[PBEsol ΔSCF on r²SCAN+rVV10 geometries] clean (001) face of HfO2 in the monoclinic phase, F atom (in F4Mo; bonded to Mo; F-Mo 1.80 Å) of reacted MoF6 (split into F4Mo (on Hf and O) and 2 × F (on Hf)), adsorbate coverage of 0.95 per nm² (remark: not checked against measurements; the surface is metastable, as it has a lower form; other products may be lower; less sure, as electrons probably drifted into a level that the hole pulls down): F 1s binding energy shift relative to F bonded to Mo in gas-phase MoF6 = -1.39 eV